Simulation summary

With SevenNet-l3i5 (machine-learned potential), we obtain for a (11-20)-oriented surface of CsRbO in No. 160 (6.2 Å film) a γ_surf of 0.26 J m-2.

Calculations on a neutral vacant La site (VLa) in ordered LaCd0.5Zn0.5AsO in No. 115 (32-atom cell, from the pure elements) with r²SCAN yield a formation enthalpy of 8.76 eV.